DFT results

BaNi<sub>12</sub>B<sub>6</sub> (R-3m), P interstitial by r2SCAN (remark: with one B atom pushed out of its site) → ΔV<sub>rel</sub>(P_i) 15.5 Å³
Ti<sub>2</sub>CN (R-3m), P interstitial by r2SCAN → ΔV<sub>rel</sub>(P_i) 16.9 Å³, P-induced change in net cell magnetic moment (one atom added) 0.00 μ_B